DFT results

We ran r2SCAN+U on RaCo<sub>2</sub>(PO<sub>4</sub>)<sub>2</sub>·H<sub>2</sub>O [C2, #5] and found that its hydrogen electric field gradient (V<sub>zz</sub>) is 3.88 ×10²¹ V/m², its quadrupole asymmetry parameter for hydrogen is 0.07, its size of the H NMR quadrupolar coupling C<sub>Q</sub> is 0.268 MHz, its highest pure quadrupole resonance frequency of hydrogen is 0.206 MHz, its phosphorus electric field gradient (V<sub>zz</sub>) is 1.38 ×10²¹ V/m² and its quadrupole asymmetry parameter for phosphorus is 0.85.